According to HISS, C8H5ClN4 in P-1, no. 2 (external pressure of 1.5 GPa) has a calculated energy band gap of 3.85 eV.
At the GGA-PBEsol level, ordered GaP0.75As0.25 in I-42m, no. 121 (constrained to the Ga4P3Sb lattice) shows a median optical transition energy E_med of 3.958 eV.
At the WC level, Ba3Sr3Pb2SbGe3 in C2, no. 5 (biaxial ε∥ = -2%, (010) plane) shows an average DOS within approximately ±0.4 eV of the Fermi level of 0.504 states/eV per atom.
At the GGA-PBEsol level, MnAg3 in P4/mmm, no. 123 ([110], [001] shear strain component = +1.2%) shows an average DOS within approximately ±0.4 eV of the Fermi level of 0.585 states/eV per atom, a largest local spin magnetic moment μ_spin of 4.020 μB, a strain-induced change in total energy of 0.442 meV atom⁻¹ and a σ_shear of 0.720 GPa.
At the HSE06 hybrid DFT level, SrPbH2O2ClBr in P3m1, no. 156 shows an average electron effective mass of 0.51 mₑ.
According to PBE0, ordered W0.75Mo0.25O3 in I4mm, no. 107 has a photon energy at which the absorption coefficient reaches 10 μm⁻¹ of 3.274 eV, a reflectance (589 nm) of 17.53 %, a refractive index at a wavelength of 589 nm of 2.441, a refractive index at a wavelength of 193 nm of 2.286 and an absorption index k at 193 nm of 1.443.
According to PET-OMat-S (machine-learned potential), Mg2AgGaTe3Se in Cm, no. 8 (ordered Cm structure with 50% unlike-atom pairs) has a relative energy taking the Cm atomic ordering with 67% unlike-species pairs as zero of 14.05 meV atom⁻¹.
At the WC level, Rb2Sc2Bi2S in I4/mmm (remark: doubtful: it includes the strain energy of another functional's geometry) shows a formation energy from the elements of -1.08 eV atom⁻¹.
According to GGA-PBEsol, ScMnGe in Pnma, no. 62 (remark: not the ground state) has a lowest optical phonon frequency at Γ (imaginary shown as negative) of 98.58 cm⁻¹.
According to GGA-PBEsol, UBC in Cmcm, no. 63 has a V/N of 11.5 Å³ per atom.
At the r2SCAN+SOC level, Hf2Cu2GaSiAs2 in P-4m2 shows a V/N of 16.0 Å³ per atom.
At the PET-OMAD-S (machine-learned potential) level, Hf3TiC2S2 in P-3m1 (+2.4% biaxial strain in the (0001) plane) shows a strain-induced change in total energy of 16.31 meV atom⁻¹ and an average in-plane normal stress (+ tensile, − compressive) of 7.546 GPa.